| formula | symmetry | method | strong-absorption onset (α = 10 μm⁻¹) [eV] | reflectance R at λ = 589 nm [%] | refractive index at a wavelength of 589 nm | extinction coefficient κ (λ = 589 nm) | refractive index at a wavelength of 193 nm | extinction coefficient κ (λ = 193 nm) |
|---|---|---|---|---|---|---|---|---|
| monoclinic As4CaO8Sr | Cm | rev-vdW-DF2 | 3.577 | 14.24 | 2.212 | 0.000 | 2.021 | 1.135 |